Calculated properties

When LiCu2PSe4 (I-42m) is calculated with r²SCAN+D4+SOC, the harmonic average of the effective mass of holes over crystal directions is 0.396 mₑ.